DFT results

scandium silver selenide (ScAgSe2) (P-3m1), +2.25% equibiaxial strain in (10-10)
functional: DFT-HSE06
average volume per atom: 22 Å³/atom

Ir-Zn compound Ir3Zn2 (R-3m), constrained to the Ir3Cu2 lattice
functional: DFT-r2SCAN
average DOS within approximately ±0.2 eV of the Fermi level: 0.561 states/eV per atom

strontium tin titanium oxide (SrSnTi2O6) (R3)
functional: DFT-PBEsol
remark: without LO-TO splitting
ω_max(Γ): 675 cm-1

Ti3Si5C8 (P3m1), -2% equibiaxial strain in (11-20)
functional: DFT-PBEsol
calculated energy band gap: 0.8 eV

lithium uranium sulfide (Li2US3) (C2/m)
functional: PBEsol+U
largest local magnetic moment (spin contribution): 2.164 μB

211 MAX phase AlHf2C
functional: DFT-HSE06
single-crystal elastic constant C33: 275.7 GPa
single-crystal elastic constant C44: 112.1 GPa
Poisson's ratio ν_H in the Hill approximation: 0.179
longitudinal sound speed in the polycrystalline material: 5.516 km s⁻¹
transverse acoustic velocity v_T in polycrystalline form: 3.448 km s⁻¹
Debye temperature Θ_D from the average sound velocity: 443.1 K

Mg-Y-Ag compound MgY2Ag (Fm-3m)
functional: PET-OMat-S (machine-learned potential)
Debye temperature Θ_D from the average sound velocity: 237.8 K

Y2MnZn4Ga3 (P-4m2)
functional: DFT-PBEsol
bulk modulus B_0: 87 GPa

C8H2F4O4 (C2/m)
functional: SevenNet-0+D3(BJ) (machine-learned potential)
remark: doubtful: it relaxed to a cell whose proportions differ from the given one's by over 8%
average volume per atom: 14 Å³/atom

Lu-Co-Ga compound LuCoGa5 (P4/mmm), under uniaxial strain of +0.8% in the [110] direction
functional: MACE-MPA-0 (machine-learned potential)
average volume per atom: 17 Å³/atom

alpha-silver gallium oxide
functional: PET-OMat-S (machine-learned potential)
Hill-averaged shear modulus G_H: 45.30 GPa
aggregate Young's modulus Y (VRH): 121.8 GPa
single-crystal elastic constant C11: 212.7 GPa
single-crystal elastic constant C12: 74.35 GPa
single-crystal elastic constant C13: 63.52 GPa
single-crystal elastic constant C33: 375.0 GPa

HgMnTe2 (P3m1)
functional: DFT-PBEsol
remark: not the ground state
average DOS within approximately ±0.2 eV of the Fermi level: 0.174 states/eV per atom
avg. Fermi velocity v_F: 2.343 10⁵ m/s
spin polarisation in the vicinity of the Fermi level: -38.82 %
largest local magnetic moment (spin contribution): 4.218 μB